Sc$_{4}$RuPd$_{3}$ (P4/mmm), (110) facet, 11.3 Å thin film by hybrid DFT (HSE06) -> work function φ 3.77 eV
IrCo$_{8}$ (I4/mmm), (001) facet, 7.0 Å thin film by hybrid DFT (HSE06) (remark: doubtful: the cells may be in different spin or electronic states, so their differences needn't come from the stated change) -> net magnetization 1.87 μB per atom
Sc5Ni4Zn (P4/mmm), (110) surface, 4.5 Å film by DFT (r2SCAN) -> work function φ 3.35 eV
Re2SeTe3 (P-1), neutral O interstitial, 36-atom cell, from the pure elements by SevenNet-l3i5 (machine-learned potential) (remark: doubtful: it includes the strain energy of another functional's geometry) -> E$_{f}$ -0.06 eV
NiCu2Al2, (0001) film, about 10 Å thick (on the ordered crystal's own axes) by WC -> mean density of states in a window of roughly ±0.2 eV centred on E$_{F}$ 0.611 states/eV per atom
Ba$_{5}$CaO$_{6}$ (C2/m) by hybrid DFT (HSE06) -> density 5.733 g/cm3, average nearest-neighbor distance 2.608 Å, length of lattice vector a 6.642 Å, b 11.51 Å, c-axis length 6.611 Å, β (conventional cell) 109.5 deg
AgTeSe$_{4}$ (P2/c) by PET-OMAD-S (machine-learned potential) (remark: doubtful: it relaxed to a cell whose proportions differ from the given one's by over 8%) -> volume 26.5 Å³ per atom
Ti$_{4}$O$_{5}$ (I4/m), Cd incorporated on the Ti sublattice, 1/16 substitution by AM05 (remark: doubtful: it includes the strain energy of another functional's geometry) -> ΔE$_{sub}$ 4.73 eV
γ-titanium monoaluminide, Ni incorporated on the Al sublattice, 1/16 substitution by DFT (r2SCAN) -> mean density of states in a window of roughly ±0.4 eV centred on E$_{F}$ 0.846 states/eV per atom
AlB2P2As (C2), (100) surface, 5.1 Å film by hybrid DFT (HSE06) -> ionization potential 5.43 eV
Ca4Pd2Au (R-3m), (0001) surface, 8.1 Å film by DFT (r2SCAN) -> mean density of states in a window of roughly ±0.2 eV centred on E$_{F}$ 0.615 states/eV per atom
Li$_{2}$CaGe (Fm$\bar{3}$m), (110) facet, 6.9 Å thin film by DFT (PBEsol) -> surface formation energy 0.85 J/m2
MgTi$_{2}$O$_{4}$ (I4$_{1}$/amd), Pb incorporated on the Ti sublattice, 1/8 substitution by DFT (r2SCAN) -> mean density of states in a window of roughly ±0.4 eV centred on E$_{F}$ 0.258 states/eV per atom, near-E$_{F}$ spin polarization 72.02 %, net spin magnetic moment per cell 5.998 μ_B, max. atomic spin moment m$_{s}$ 0.861 μ_B
BaPbCl$_{4}$ (P4/mmm), neutral Pb vacancy, 24-atom supercell, referenced to the pure elements by DFT (PBEsol) (remark: doubtful) -> E$_{f}$ 5.56 eV
ScIn3S6 (P21/m), Sn substituting for Sc, 1 in 4 by DFT (PBEsol) -> ΔE$_{sub}$ 4.10 eV
Ba$_{2}$Sr$_{8}$Mg (C2/m), (100) facet, 8.3 Å thin film by GAM (remark: doubtful: it includes the strain energy of another functional's geometry) -> surface formation energy 0.48 J/m2